Calculated properties

Crystal  Symmetry  System  Theory  Result
CdHgTe2  P3m1  at 4 GPa  MACE-MPA-0+D3(BJ) (machine-learned potential)  minimum optical phonon frequency ω_min at the Γ point (imaginary modes negative) 11.00 cm⁻¹
YIn3N4  Cmmm  -  DFT (LDA)  formation energy from the elements -0.73 eV atom⁻¹
FeB-type YNi  Pnma  -  DFT (PBE)  electronic density of states near the Fermi level (within about 0.2 eV) 0.752 states/eV per atom
GeSn2N4  No. 11  -  PET-MAD-S 1.6 (machine-learned potential)  minimum optical phonon frequency ω_min at the Γ point (imaginary modes negative) 63.37 cm⁻¹
In4PAs2Sb  No. 6  uniaxially strained by -2% along [010]  MACE-MPA-0 (machine-learned potential)  strain energy 2.109 meV atom⁻¹; applied uniaxial stress (σ > 0 for tension) -1.119 GPa
Si  I-43m  +2.4% uniaxial strain along [001]  GFN1-xTB (tight binding)  strain energy 3.841 meV atom⁻¹; applied uniaxial stress (σ > 0 for tension) 2.149 GPa
Hf3Zr5N8  No. 187  uniaxially strained by +1.5% along [0001]  DFT (r2SCAN)  electronic density of states near the Fermi level (within about 0.4 eV) 0.263 states/eV per atom; strain energy 4.042 meV atom⁻¹; applied uniaxial stress (σ > 0 for tension) 7.410 GPa
beta-YDS  No. 12  -  hybrid DFT (HSE06)  calculated band gap 6.65 eV